Compound & Space group & Case & Method & Remark & Result & expt. \\
\hline
AuClI$_{2}$Rb$_{4}$ & P2/m, no. 10 & - & r2SCAN & - & mean distance from the Rb site to its 6 nearest neighbours 3.550 Å & - \\
TaNi2Si2 & Fmmm & - & WC & - & density of states within about 0.4 eV of the Fermi level 0.523 states/eV per atom & - \\
Ga$_{2}$GeMgN$_{4}$ & Pm, no. 6 & lattice fixed to that of MgAl$_{2}$GeN$_{4}$ & LDA & - & computed smallest direct gap 1.960 eV & - \\
AcCuOTe & P4/nmm, no. 129 & +2% biaxial strain parallel to (001) & r²SCAN+D4 & - & energy relative to the unstrained cell 6.239 meV/atom; mean in-plane stress, positive in tension 2.281 GPa & - \\
BiIO$_{6}$Rb$_{2}$ & Fm$\bar{3}$m, no. 225 & - & HSE06 & doubtful: two programs disagree under PBEsol & computed band gap 2.40 eV & - \\
AcBrS & P4/nmm, no. 129 & - & PBEsol & - & static dielectric constant 12.3 & - \\
AuCoOSr$_{2}$ & P4/mmm, no. 123 & - & r²SCAN+SOC & - & density of states within about 0.2 eV of the Fermi level 0.512 states/eV per atom; largest spin moment on one atom 1.418 μB; largest orbital moment on one atom, in size 0.089 μB & - \\
Ca$_{3}$Cu$_{2}$FeO$_{6}$ & C2/m, no. 12 & - & PBEsol & - & computed band gap 0.00 eV & - \\
Cs2KCuF6 & Fm-3m & -0.8% biaxial strain in the (111) plane & HSE06 & - & volume 18.2 Å³/atom & - \\
S$_{2}$Si & Ibam, no. 72 & - & PET-MAD-S 1.6 (machine-learned potential) & - & lowest optical phonon at the zone centre (negative if imaginary) -67.36 cm⁻¹ & - \\
PdSeTe & P3m1, no. 156 & - & PBEsol & - & volume 21.4 Å³/atom & - \\
B$_{4}$Co$_{5}$NiSc$_{2}$ & Cmmm, no. 65 & - & r2SCAN & - & formation energy -0.49 eV/atom & - \\
A15 IrV$_{3}$ & - & +3.6% biaxial strain parallel to (111) & HSE06 & - & computed band gap 0.00 eV & unstrained IrV3 (A15, Pm-3n): band gap = 0 eV (a metal, no gap) \\
ordered PtSi$_{1.5}$Ge$_{0.5}$ & Pm, no. 6 & - & vdW-DF3-opt2 & - & density of states within about 0.4 eV of the Fermi level 0.352 states/eV per atom; energy of mixing from PtGe2 and PtSi2 in the Pnnm structure 1.153 meV/atom & - \\
AgLiSe & F$\bar{4}$3m, no. 216 & - & HSE06 & - & computed smallest direct gap 0.529 eV & - \\
Au$_{2}$BaSn$_{2}$ & I4/mmm, no. 139 & [110], [001] shear strain component = +4.5% & MS-PBEl & - & computed band gap 0.00 eV & - \\
ZrCu2SiGe & Cmcm & - & PBEsol & doubtful: it relaxed to a cell whose proportions differ from the given one's by over 8% & density of states within about 0.4 eV of the Fermi level 0.277 states/eV per atom; shear modulus (Hill average) 58.67 GPa; Young's modulus (Hill average) 155.4 GPa; highest zone-centre vibration of the computed cell 450.1 cm⁻¹; energy of mixing from ZrCu2Si2 and ZrCu2Ge2 in the I4/mmm structure 4.627 meV/atom; Poisson's ratio (Hill average) 0.325 & - \\
Br$_{4}$FeRb$_{2}$ & I4/mmm, no. 139 & - & r²SCAN+rVV10 & not the ground state & magnetic moment 0.57 μB/atom & - \\
GaInAs2 & R-3m & - & HSE06 & - & density of states within about 0.2 eV of the Fermi level 0.474 states/eV per atom; mean Fermi velocity 8.241 10⁵ m/s & - \\
SiTiV & P4/nmm, no. 129 & lattice fixed to that of ZrTiSi & r2SCAN & - & mean distance to the nearest neighbour 2.657 Å; mean distance from the V site to its 5 nearest neighbours 2.735 Å & - \\
ordered InP$_{0.8}$Sb$_{0.2}$ & Imm2, no. 44 & -3.6% (100) biaxial strain, out-of-plane dimension fixed & PBEsol & - & lowest optical phonon at the zone centre (negative if imaginary) 29.14 cm⁻¹ & - \\
K6H4IBr & C2/m & - & HSE06 & - & computed smallest direct gap 4.685 eV; shear modulus (Hill average) 7.80 GPa; Young's modulus (Hill average) 19.33 GPa; Poisson's ratio (Hill average) 0.240; longitudinal speed of sound in a polycrystal 3.282 km/s; transverse speed of sound in a polycrystal 1.920 km/s & - \\
NiPd2Zn & Fm-3m & - & PBEsol+DMFT & - & largest lasting moment of a d shell in the paramagnet 0.834 μB; largest instantaneous moment of a d shell 1.025 μB; mass enhancement of the quasiparticles 8.160 & - \\
Pt$_{2}$SSe$_{5}$Ti & P3m1, no. 156 & - & vdW-DF3-opt1 & - & computed band gap 0.00 eV & - \\